DFT results

Crystal & Space group & Case & Theory & Remark & Result \\
\hline
BaPtIn5 & P4/mmm & neutral Pt vacancy, 28-atom cell, from the pure elements & r2SCAN+SOC & - & ΔEf 2.51 eV \\
FeNi2 & P-62m & neutral Fe monovacancy (V(Fe)) (site 1 of 2), 27-atom cell & r2SCAN & - & mean radial shift ⟨Δr⟩ of the defect's first neighbours (negative if inward) -0.076 Å; maximum host-atom displacement Δr_max 0.399 Å \\
hcp aluminum & - & Zn at a substitutional site (Zn(Al)), 1 in 48 & r2SCAN & doubtful & substitution energy E_sub 0.13 eV \\
ZnWO4 (zinc tungstate) & P21/c & (001)-oriented surface, 10.3 Å film & HISS & - & electron affinity (EA) 4.65 eV \\
CaF2 & Pnma & neutral F interstitial, 48-atom cell, Ca-rich & PBEsol & - & ΔEf 7.16 eV \\
InAl2As3 & Pmn21 & (010) surface, 12.4 Å film & PBEsol+D3 & doubtful: it includes the strain energy of another functional's geometry & specific surface energy 0.74 J/m2 \\
HfNbSnTi & P4mm & (110)-oriented surface, 12.3 Å film & r2SCAN & - & workfunction 4.42 eV \\
Co4Ge4Nb2Zr & Immm & - & r2SCAN & - & mean separation ⟨d⟩ between zirconium and its 6 closest neighbors 2.728 Å \\
CrGe & P6/mmm & (10-10) surface, 14.3 Å film & r2SCAN & - & calculated VBM–CBM gap 0.00 eV \\
Li2TiN2 & P-3m1 & (11-20) surface, 4.6 Å film & PBEsol & - & specific surface energy 2.09 J/m2 \\
AlAu2MgZn & P3m1 & (11-20)-oriented surface, 8.9 Å film & LDA & doubtful: it includes the strain energy of another functional's geometry & specific surface energy 1.26 J/m2 \\
Cs2F6RbSc & - & thin (110)-oriented layer, about 13 Å thick (on the ordered crystal's own axes), with H for the outermost F & LDA & - & calculated direct band gap 2.832 eV \\
TaW3 & Immm & (010)-oriented surface, 9.0 Å film & HISS+SOC & doubtful: it includes the strain energy of another functional's geometry & specific surface energy 3.82 J/m2 \\
BaIn & Cmcm & (001) surface, 8.2 Å film & r2SCAN & - & workfunction 2.57 eV \\
HfSiTa & I4/mmm & (001)-oriented surface, 14.5 Å film & vdW-DF-cx & - & calculated VBM–CBM gap 0.00 eV \\
TaMn2S6 & C2/m & sheet, 2 layers & r2SCAN+rVV10 & - & cleaving energy 0.34 J/m2 \\
PbSnTe2 & R3m & (11-20)-oriented surface, 4.4 Å film & vdW-DF2 & - & electron affinity (EA) 4.29 eV \\
Ca2Cu4Ge3Pt & C222 & - & r2SCAN & - & electronic density of states near the Fermi level (within about 0.4 eV) 0.368 states/eV per atom \\
Ba2MnO3 & C2/c & - & r2SCAN+rVV10 & not the ground state & maximum local spin moment 4.007 μ_B \\
Ir3Ni & Pmmm & (110)-oriented surface, 8.7 Å film & HSE06 & - & workfunction 5.44 eV \\
S5SeSn3 & P31m & two-dimensional crystal, 2 layers & rVV10 & doubtful & ionization potential 6.56 eV \\
CuInSiTe4 & I-4 & substitutional Pb impurity at the In site (Pb(In)), 1 in 5 & SCAN+rVV10 & doubtful: it includes the strain energy of another functional's geometry & substitution energy E_sub 1.04 eV \\
HfGe2Si3N8 & C2/m & In substituting for Si (6-fold site), 1 in 6 & r2SCAN & - & a 10.12 Å; b lattice parameter 5.872 Å; length of lattice vector c 5.827 Å; mean dopant–neighbour distance over the 6 closest atoms 2.175 Å; volume change per atom 4.191 % \\
B5N3P2 & R3m & neutral P-on-B antisite (site 3 of 5), 40-atom cell, from the pure elements & PBEsol & - & ΔEf 5.02 eV \\
STeTi & P2/m & - & r2SCAN+D3(BJ) & - & electronic density of states near the Fermi level (within about 0.4 eV) 0.357 states/eV per atom \\
Cr2O6Re & P42/mnm & (101)-oriented surface, 8.0 Å film & r2SCAN & - & avg. NN distance rNN 1.870 Å; extent of the slab's atomic coordinates along the surface normal 6.908 Å; shortest interatomic distance 1.826 Å \\
TaWS3Se & P1 & In substituting for Ta (next to 6 S), 1 in 4 & r2SCAN+D3(BJ) & - & a 3.302 Å; b lattice parameter 5.813 Å; length of lattice vector c 12.83 Å; mean dopant–neighbour distance over the 6 closest atoms 2.578 Å; volume change per atom 2.829 % \\
CdHgMgO3 & Cc & - & revTPSS & doubtful: it includes the strain energy of another functional's geometry & energy relative to the composition-weighted average of Hg2MgO3 and Cd2MgO3 in their Cmc21 forms -2.449 meV per atom \\
Co2P2Zr & - & thin (100)-oriented layer, about 7 Å thick (on the ordered crystal's own axes), with Mn for the outermost Co & HSE06 & - & calculated VBM–CBM gap 0.00 eV \\
AgCl6CoRb2 & P-3m1 & (10-10)-oriented surface, 17.8 Å film & r2SCAN & - & specific surface energy 0.13 J/m2 \\
La3P2S & P-3m1 & (11-20) surface, 6.3 Å film & r2SCAN+SOC & - & electronic density of states near the Fermi level (within about 0.2 eV) 0.420 states/eV per atom \\
YHfSb & - & (100) film, about 8 Å thick (on the ordered crystal's own axes), with Lu for the outermost Y & PBEsol & - & workfunction 3.91 eV \\